DFT results

| formula | case | functional | remark | result |
|---|---|---|---|---|
| bixbyite indium oxide | nearest-neighbor Ga(In)–Ga(In) pair, charge +1, spin 1/2, on the In site with 6 O at a mean 2.18 Å and the In site with 6 O at a mean 2.19 Å, about C1 symmetry, nucleus: In with 6 O at 2.13 to 2.27 Å, 4.78 Å from the atom with the most spin | DD-PBE0 on HSE06 geometries | the sign means little, as η is near 1 | ¹¹⁵In nuclear quadrupole coupling constant 101 MHz |
| H-terminated Si(110) (one H per surface Si atom) | etch step (*Si)(*SiH)2Si• + NF3(g) → (*Si)(*SiH)2SiF + NF2(g) (the dangling bond taking F from NF3), simulation cell of 1.25 nm² | r2SCAN+rVV10 | its k-points omit Γ, so the gap may be too wide | vacuum-referenced energy of the slab's lowest unoccupied state after reaction and desorption of any volatile product -3.37 eV |